Compound & Space group & System & Theory & Surface energy [J/m2] \\
\hline
Li$_{4}$CaN$_{2}$ & No. 141 & (110) facet, 6.6 Å film & PBEsol & 1.65 \\